LAK on r2SCAN geometries run on amorphous In-Ga-Zn-O (In:Ga:Zn = 4:1:1), O atom (bonded to 3 In and 1 Zn; 2.62 Å from the defect) at an O vacancy (charge +2; the missing O was bonded to 3 In; nearest metals In at 2.3 Å, In at 2.5 Å, In at 2.8 Å, In at 3.0 Å and In at 3.1 Å) (remark: such values missed their lab check; a learned potential made the glass) finished: quadrupole coupling C_Q of ¹⁷O = -3.39 MHz